Within PET-OMAD-S (machine-learned potential), neutral Ar_{i} in Cu1 P1 Pt1 S2 (Cmc21) (30-atom host supercell, chemical potentials taken from the elemental phases) is found to have a defect formation energy of 4.9 eV.
A neutral Sn vacancy in PbSnS2 (R-3m) (32-atom cell, from the pure elements) was studied in HSE (remark: doubtful: it includes the strain energy of another functional's geometry), where its defect formation energy equals 0.5 eV.
Ba3WO6 (C2/m) was studied in HSE, where its cell length a equals 10.52 Å, its lattice parameter b equals 6.113 Å, its length of lattice vector c equals 6.286 Å, its mass density equals 6.814 g/cm3, its mean nearest-neighbor separation equals 2.142 Å and its lattice angle β of the conventional cell equals 123.5 degrees.
Within HSE, the (010) surface plane of Mo1 Ti1 (Pmmn) (14.1 Å slab) is found to have a calculated energy band gap of 0.0 eV.